First-principles data

Within PBEsol, MoAg in Cmmm, orthorhombic is found to have a DOS near E_F (about ±0.2 eV) of 0.717 states/eV per atom and an average band velocity magnitude at E_F of 5.445 10⁵ m/s.
PdSn in Pnma was studied in r²SCAN+rVV10, where its DOS near E_F (about ±0.2 eV) equals 0.236 states/eV per atom.
Within vdW-DF-cx, Ni5AuSn2 in Amm2, orthorhombic is found to have a DOS near E_F (about ±0.2 eV) of 0.652 states/eV per atom.
MnVN2 in R-3m, rhombohedral (-1% [11-20] uniaxial strain) was studied in PBE, where its DOS near E_F (about ±0.2 eV) equals 0.700 states/eV per atom, its average band velocity magnitude at E_F equals 3.545 10⁵ m/s, its spin polarization near the Fermi level equals 9.30 %, its largest atomic spin magnetic moment equals 2.612 Bohr magnetons, its total energy per atom referenced to zero strain equals 1.078 meV/atom and its uniaxial normal stress (compression negative) equals -3.704 GPa.
WOs2Al in Fm-3m, cubic was studied in WC, where its DOS near E_F (about ±0.2 eV) equals 0.704 states/eV per atom and its average band velocity magnitude at E_F equals 3.346 10⁵ m/s.
Si4C3Ge in Amm2, orthorhombic (+2.4% strain along [010], no Poisson relaxation) was studied in PBEsol, where its DOS near E_F (about ±0.2 eV) equals 0.112 states/eV per atom, its total energy per atom referenced to zero strain equals 5.421 meV/atom and its uniaxial normal stress (compression negative) equals 6.310 GPa.
Within revPBE, Au in Fm-3m is found to have a DOS near E_F (about ±0.2 eV) of 0.294 states/eV per atom, an average band velocity magnitude at E_F of 13.26 10⁵ m/s, a shear modulus (VRH average) of 16.61 GPa, an E_Hill of 47.73 GPa, a second-order elastic constant C11 of 139.6 GPa and a second-order elastic constant C12 of 119.7 GPa. As measured, it has a shear modulus of 28 GPa (hard), a Young's modulus of 82.7 GPa (298 K), a C11 of 186 GPa (single crystal, 298 K, adiabatic) and a C12 of 163.8 GPa (fcc, single crystal, 298 K, adiabatic).
Fe in Fm-3m was studied in revPBE (remark: doubtful), where its DOS near E_F (about ±0.2 eV) equals 1.780 states/eV per atom, its average band velocity magnitude at E_F equals 3.491 10⁵ m/s, its shear modulus (VRH average) equals 165.3 GPa, its E_Hill equals 412.1 GPa, its second-order elastic constant C11 equals 403.9 GPa and its second-order elastic constant C12 equals 204.4 GPa. When Fe (Im-3m) is measured, the Young's modulus is 211 GPa (electrolytic iron). When Fe (alpha, bcc, Im-3m) is measured, the shear modulus is 80.26 GPa.
Within LDA (VWN), InS in P63/mmc (started as NiAs type) is found to have a DOS near E_F (about ±0.2 eV) of 0.336 states/eV per atom and an average band velocity magnitude at E_F of 7.318 10⁵ m/s.
Li2PdAu in Fm-3m was studied in rVV10, where its DOS near E_F (about ±0.2 eV) equals 0.252 states/eV per atom, its average band velocity magnitude at E_F equals 9.644 10⁵ m/s, its shear modulus (VRH average) equals 14.91 GPa, its E_Hill equals 41.73 GPa, its second-order elastic constant C11 equals 71.45 GPa and its second-order elastic constant C12 equals 68.06 GPa.
A15 Nb3Pt in Pm-3n (at 4 GPa) was studied in PBEsol, where its DOS near E_F (about ±0.2 eV) equals 1.183 states/eV per atom.
RhCo in Pm, monoclinic was studied in r²SCAN, where its DOS near E_F (about ±0.2 eV) equals 1.073 states/eV per atom, its spin polarization near the Fermi level equals -39.49 % and its largest atomic spin magnetic moment equals 2.073 Bohr magnetons.
Within PBE+rVV10L, PdNiSn2 in P-3m1, trigonal is found to have a DOS near E_F (about ±0.2 eV) of 0.528 states/eV per atom and an average band velocity magnitude at E_F of 7.074 10⁵ m/s.
NaTiO2 in R3m was studied in LAK, where its DOS near E_F (about ±0.2 eV) equals 0.491 states/eV per atom and its average band velocity magnitude at E_F equals 3.144 10⁵ m/s.
Within LDA, Ag5AuSn2 in Amm2, orthorhombic is found to have a DOS near E_F (about ±0.2 eV) of 0.270 states/eV per atom.
Within LDA, In2SbCl in P-6m2 is found to have a DOS near E_F (about ±0.2 eV) of 0.299 states/eV per atom.